Simulation summary

yttrium monoselenide (R3m, rhombohedral) was studied in r2SCAN meta-GGA, where its energy of formation equals -2.00 eV/atom. sulvanite-type copper tantalum sulfide (P-43m, cubic) was studied in HSE06 hybrid DFT, where its energy of formation equals -0.76 eV/atom. Ca26ThC27Se9 (P-6m2, hexagonal) was studied in B3LYP, where its energy of formation equals -0.76 eV/atom. Within HSE06+D3, (NO2)8(PBrF5)(PF6)7 (Cm, monoclinic) (spin polarization neglected) is found to have an energy of formation of -1.85 eV/atom.